Calculated properties

Compound, Symmetry, Case, Method, "ω_p,intra [eV]"
CaPtN, P42/mmc, -, "r²SCAN+rVV10, from the optical spectrum", 4.97
B2 tin telluride, -, -, "r²SCAN+rVV10, from the optical spectrum", 6.77
SrCdAl, Imma, "wavelength: 300, thickness: 10", "PBE, from the optical spectrum", 4.80
ZnB₂N₂, P-3m1, -, "r²SCAN+rVV10, from the optical spectrum", 4.03
BaCuGeF, P4/nmm, "wavelength: 633, thickness: 10", "PBEsol, from the optical spectrum", 3.89
HfSbTe, P4/nmm, -, "r²SCAN+D4, from the optical spectrum", 4.19
hP12-tungsten diboride, P6₃/mmc, -, "r²SCAN, from the optical spectrum", 5.72
CaPtSi, Pnma, -, "r²SCAN, from the optical spectrum", 4.22
bismuth antimonide, Fm-3m, "wavelength: 532, thickness: 10", "PBEsol, from the optical spectrum", 6.33
Mo₃NiB₃, Cmcm, -, "r²SCAN, from the optical spectrum", 3.86
Nb₂SeS₃, P-3m1, -, "r²SCAN, from the optical spectrum", 3.35
YNbCo₄B₄, P4/mmm, -, "r²SCAN, from the optical spectrum", 3.84
MgHg₂, I4/mmm, -, "r²SCAN, from the optical spectrum", 6.90
Pt₆In₂B, Fm-3m, "wavelength: 633, thickness: 10", "PBEsol, from the optical spectrum", 3.45
CaMgCu, Pnma, -, "r²SCAN+rVV10, from the optical spectrum", 4.69
BaGe₃, P6₃/mmc, "wavelength: 633, thickness: 10", "PBEsol, from the optical spectrum", 5.63
Hf₂NF₂, P-3m1, -, "r²SCAN+rVV10, from the optical spectrum", 5.71
TlPo₂, I4/mmm, -, "r²SCAN+rVV10, from the optical spectrum", 6.80
BaMo2N4, P6322, "wavelength: 555, thickness: 200", "PBEsol, from the optical spectrum", 1.91
TiHCl, Pmmn, -, "r²SCAN, from the optical spectrum", 2.63
Pd₅HgP, P4/mmm, "wavelength: 633, thickness: 10", "r²SCAN, from the optical spectrum", 4.81
Cs2SeI4, I4/mmm, "wavelength: 633, thickness: 10", "r²SCAN, from the optical spectrum", 2.99
InTa2S4, R-3m, "wavelength: 633, thickness: 10", "r²SCAN+rVV10, from the optical spectrum", 3.42
Nb₃V₄Pd, Im-3m, "wavelength: 633, thickness: 10", "r²SCAN, from the optical spectrum", 5.46